First-principles data

Formula	Symmetry	Method	Density [g/cm³]	Energy above competing phases [meV/atom]
SbSiTe3	R-3	r2SCAN+D4	5.40	-24